Simulation summary

Formula & System & Theory & Result \\
\hline
nonpolar orthorhombic Pbcn polymorph of HfO₂ at an Al cation fraction of 6.25% and a compensating O-vacancy site fraction of 1.56% & ε_xx = ε_yy = 0% referred to the polar phase's (001) plane, this phase's own lowest-energy orientation, one SQS realization, Hf₃₀Al₂O₆₃ & r2SCAN+rVV10 & volume per cation site 36.17 Å³; mean in-plane stress (positive if tensile) 5.4 GPa \\
wurtzite Al₀.₆₇Sc₀.₃₃N alloyed with Ga at 16.7% of the cation sites & (0001) film biaxially strained by -3%, one Al₂₄Sc₁₆Ga₈N₄₈ SQS, P reversal in 48 f.u., lowest path found, path unconstrained & r2SCAN+rVV10 & volume per cation site (at the transition state) 23.28 Å³; c/a ratio (at the transition state) 1.685; calculated band gap (at the transition state) 3.6 eV \\
wurtzite GaN with In on 16.7% of the cation sites & (0001) film at +3% biaxial strain, one quasi-random Ga40In8N48 cell & r2SCAN+rVV10 & volume per cation site 24.89 Å³; c/a ratio 1.552; mean internal parameter u 0.3852; mean in-plane stress (positive if tensile) 10.9 GPa \\
wurtzite AlN with Ca on 12.5% of the cation sites and Hf on 12.5% of the cation sites & stress-free, one quasi-random Al36Ca6Hf6N48 cell, lowest unconstrained path found for polarization reversal in 48 formula units & r2SCAN+rVV10 & volume per cation site (at the transition state) 23.59 Å³; c/a ratio (at the transition state) 1.558; calculated band gap (at the transition state) 2.6 eV \\
wurtzite Al₀.₈₃Sc₀.₁₇N alloyed with Lu at 8.33% of the cation sites & σ = 0, Al₃₆Sc₈Lu₄N₄₈ SQS (one configuration), lowest path found for P reversal of 48 f.u., no constraint on the path & r2SCAN+rVV10 & volume per cation site (at the transition state) 23.02 Å³; c/a ratio (at the transition state) 1.542; calculated band gap (at the transition state) 3.4 eV \\
polar orthorhombic (Pca21) HfO2 with Si on 6.25% of the cation sites & stress-free, one quasi-random Hf30Si2O64 cell, uniform polarization reversal with the polar and spacer layers swapping roles & r2SCAN+rVV10 & volume per cation site (at the transition state) 34.47 Å³; calculated band gap (at the transition state) 5.3 eV \\
antipolar orthorhombic (Pbca) Hf0.5Zr0.5O2 with Al on 12.5% of the cation sites and compensating vacancies on 3.12% of the O sites & stress-free, one quasi-random Hf14Zr14Al4O62 cell & r2SCAN+rVV10 & volume per cation site 32.46 Å³ \\
AlN (wurtzite), Hf content 6.25% of cation sites, compensating cation vacancies 2.08% of cation sites & (0001) layer biaxially strained by -3%, one Al₄₄Hf₃N₄₈ quasirandom cell, no configurational averaging & r2SCAN+rVV10 & volume per cation site 20.42 Å³; c/a ratio 1.671; mean internal parameter u 0.3768; mean in-plane stress (positive if tensile) -14.7 GPa \\